DFT results

According to LAK on r2SCAN geometries, an In atom (neighbours O at 2.05, 2.11, 2.17, 2.18 and 2.25 Å; nearest metal Zn at 3.09 Å; 4.02 Å from the defect) at interstitial H (charge 0; as H on metal; nearest metals In at 2.0 Å, Ga at 2.1 Å, Ga at 2.7 Å, Ga at 2.7 Å and In at 2.8 Å) in amorphous InGaZnO4 cooled from the melt at 3 K/ps (remark: a learned potential made the glass; the structure isn't a minimum in HSE06; this form is never the stable one in HSE06) has an atomic s spin population ρ_s in the PAW sphere of -0.001 electrons, a p contribution to the atom's net spin in its projector augmented-wave (PAW) sphere of 0.000 electrons and a d-orbital spin population in the atom's PAW sphere of 0.000 electrons.